{"formula": "amorphous indium-zinc oxide (2:1 In:Zn)", "case": "Zn atom (bonded to 4 O; to 5 O without the defect; 2.87 Å from the defect) at interstitial H (charge -1; as H on metal; nearest metals In at 1.8 Å, In at 2.0 Å, Zn at 2.9 Å, Zn at 3.1 Å and In at 3.4 Å)", "xc": "r2SCAN meta-GGA", "remark": "such values missed their lab check; a learned potential made the glass; usually not the lowest form at this charge; the sign means little, as η is near 1", "nuclear quadrupole coupling constant C_Q of ⁶⁷Zn [MHz]": -23.1, "quadrupole asymmetry parameter η": 0.99}
{"formula": "W monomer on bare AlN(10-10)", "xc": "transition-state theory on PBEsol with r2SCAN+rVV10's prefactor", "remark": "the same calculation in r2SCAN+rVV10 missed its lab check on barriers; assumes that the spin changes freely along the path", "single-path hopping rate in the second most favorable direction at 25 °C [s⁻¹]": 5.2e-34, "single-path hopping rate in the second most favorable direction at 100 °C [s⁻¹]": 1.2e-24, "single-path hopping rate in the second most favorable direction at 250 °C [s⁻¹]": 5.9e-14, "single-path hopping rate in the second most favorable direction at 400 °C [s⁻¹]": 5e-08}
{"formula": "amorphous In-Ga-Zn-O (In:Ga:Zn = 4:2:3)", "case": "hydroxyl's O at interstitial H (charge +1)", "xc": "r2SCAN ΔSCF", "remark": "a learned potential made the glass; without the cell's charged background, about 0.2 eV higher per unit of positive charge; some sites aren't minima in HSE06; some sites include a lasting rearrangement of the glass", "avg. ΔBE(O 1s) (24 sites, vs. mean O BE of the defect-free film) [eV]": 1.39, "minimum ΔE_B(O 1s) over 24 sites, referenced to the mean for O in the defect-free film [eV]": 0.64, "O 1s chemical shift with respect to the average O 1s binding energy in the defect-free film, highest of 24 sites [eV]": 1.94, "average O 1s binding energy shift of the 4 O atoms coordinated by 3 In, with respect to the O average in the defect-free film [eV]": 1.58}
{"formula": "uncovered (111) face of rhodium", "case": "Ti atom (bonded to 4 Br, and to 4 Rh of the surface) of intact adsorbed TiBr4, adsorbed at a surface density of 1.01 × 10¹⁴ per cm²", "xc": "PBEsol ΔSCF on r2SCAN+rVV10 geometries", "remark": "its lab check passed, but had no case like this; partly dissociated, with a bond stretched by over 18%; its calibration, in a metal, may not carry over; less sure for a transition metal in a compound", "Ti 2p3/2 binding energy (referenced to the Fermi level, calibrated to one measured line) [eV]": 454.61}
{"formula": "aluminium arsenide", "case": "Cu on the Al site, global-minimum configuration found for each charge state", "xc": "DD-r2SCAN", "remark": "not checked against measurements", "one third of the trace of the isotropic elastic dipole tensor, Tr(P)/3, in the -2 charge state with the Fermi energy at the valence-band edge (positive if the defect expands the lattice) [eV]": -0.8}
{"formula": "trigonal divanadium nitride", "sg": "P-31m, No. 162", "case": "interstitial C, stablest configuration, C reservoir: diamond", "xc": "r2SCAN+rVV10 on rescaled r2SCAN geometries", "remark": "not checked against measurements; the lowest interstitial has a host atom off its site, which may take a high barrier to reach; in the undisturbed crystal it would dissolve less, bind to vacancies more strongly and perhaps move faster", "solution energy without ZPE correction [eV]": -0.12}
{"formula": "an O vacancy near the interface of HfO2/SiO2 on Si(001)", "case": "4.6 Å into the amorphous HfO2 from interface 3, the second interface of SiO2 with HfO2, at a site bonded to 3 Hf", "xc": "r2SCAN meta-GGA", "remark": "one site in one model; a metastable level in HSE06; the same calculation in HSE06 missed its lab check", "ε(+1/0) − E_VBM, Si [eV]": 0.14}
{"formula": "amorphous gallium-zinc oxide (1:2 Ga:Zn)", "case": "O atom (bonded to 1 Ga and 3 Zn; 3.37 Å from the defect) at an O vacancy (charge 0; the missing O was bonded to 2 Ga and 1 Zn; nearest metals Zn at 1.5 Å, Ga at 1.9 Å, Ga at 2.4 Å, Zn at 3.2 Å and Zn at 3.4 Å)", "xc": "r2SCAN meta-GGA", "remark": "not checked against measurements; a learned potential made the glass; with the core hole its sign may differ", "initial-state chemical shift of the O 1s binding energy from its mean in the defect-free film [eV]": 0.45, "ΔE_B(O 1s, initial state) with respect to the same site in the defect-free cell [eV]": 0.20}